DFT results

amorphous Ga2O3, O atom (of those within 4 Å) whose 1s level changes most at an O vacancy holding one H (charge -1; with two electrons trapped on metals)
functional: LAK ΔSCF on r²SCAN geometries
remark: not checked against measurements; a learned potential made the glass; some sites include a lasting rearrangement of the glass; most sites are probably less stable than at charge +1
dispersion (1 s.d.) of oxygen 1s core-level shifts among 12 sites: 0.58 eV

low-density a-InGaZnO4 (ρ = 5.53 g/cm³), O atom (of those within 4 Å) whose 1s level changes most at an O vacancy (charge +2)
functional: LAK ΔSCF on r²SCAN geometries
remark: not checked against measurements; a learned potential made the glass; some sites include a lasting rearrangement of the glass
dispersion (1 s.d.) of oxygen 1s core-level shifts among 32 sites: 0.59 eV

non-crystalline In-Ga oxide of metal composition In:Ga = 1:5, O atom (of those within 4 Å) whose 1s level changes most at an O vacancy holding one H (charge -1; with two electrons trapped on metals)
functional: LAK ΔSCF on r²SCAN geometries
remark: not checked against measurements; a learned potential made the glass; some sites include a lasting rearrangement of the glass; most sites are probably less stable than at charge +1
dispersion (1 s.d.) of oxygen 1s core-level shifts among 6 sites: 0.48 eV

non-crystalline In-Zn oxide of metal composition In:Zn = 2:1, hydroxyl's O at interstitial H (charge -1; with two electrons trapped on metals)
functional: HSE06 ΔSCF on r²SCAN geometries
remark: a learned potential made the glass; most sites may ionize in a larger cell; some sites aren't minima in HSE06; most sites include a lasting rearrangement of the glass; most sites are probably less stable than at charge +1
dispersion (1 s.d.) of oxygen 1s core-level shifts among 8 sites: 0.32 eV